First-principles data

formula & symmetry & theory & remark & mixing enthalpy with respect to Pmm2 Al$_{4}$NP$_{2}$Sb and Pmm2 Al$_{4}$NP$_{2}$As [meV atom⁻¹] \\
\hline
orthorhombic Al$_{8}$N$_{2}$P$_{4}$SbAs & Fmm2, #42 & HSE06 & doubtful: it includes the strain energy of another functional's geometry & 5.087 \\